Simulation summary

fergusonite LuNbO4 (C2/c), +1.6% uniaxial strain along [100] / r2SCAN / maximum first-shell bond length around lutetium 2.362 angstrom / average transverse strain -0.633 %
LuWO4 (P2/c, #13), +0.8% (010) biaxial strain / r2SCAN / maximum first-shell bond length around lutetium 2.290 angstrom / strain along the (010) plane normal -0.984 %
LuO3 (Cmcm, #63) / r2SCAN / maximum first-shell bond length around lutetium 2.203 angstrom
LuSbI6 (C2), +2% biaxial strain in the (001) plane / r2SCAN+D3(BJ) / maximum first-shell bond length around lutetium 2.984 angstrom / strain along the (001) plane normal -0.872 %